monoclinic Cu2PtO4 [C2/m] by r2SCAN -> ΔH_f -0.6 eV/atom
orthorhombic LiSr2La2RuO8 [Imm2] by r2SCAN -> La 5d electron count per atom (filled states) 1.2, La 5d-band center vs. VBM (occupied states) -2.68 eV, La 4f electron count per atom (filled states) 0.2, La 4f-band center vs. VBM (occupied states) -1.84 eV, Ru 4d electron count per atom (filled states) 5.5, Ru 4d-band center vs. VBM (occupied states) -4.45 eV
monoclinic SbOF [P21/c] by r2SCAN+rVV10 shifted to the HSE06 gap -> long-wavelength limit of the optical refractive index n_∞ 2.05, ion-clamped dielectric constant 4.19, 589 nm refractive index 2.12, optical anisotropy Δn in the long-wavelength limit 0.171, 589 nm birefringence 0.195, Abbe number V_d 21
K6HF5 [C2/m] by r2SCAN -> effective electron mass at 15° to the a direction 1.6 mₑ, electron effective mass along the b axis 1.8 mₑ, electron effective mass at 15° from c* 2.2 mₑ